Computed values

- MoC (P-6m2), dissolved Ta, rich limits set by the pure elements or spontaneous vacancies, ignoring other compounds: optB86b-vdW on r²SCAN geometries (remark: not checked against measurements; this route is in doubt) activation energy for interstitial diffusion at equilibrium under Mo-rich conditions, referenced to the most stable site 12.50 eV, activation energy for interstitial diffusion at equilibrium under C-rich conditions, referenced to the most stable site 12.95 eV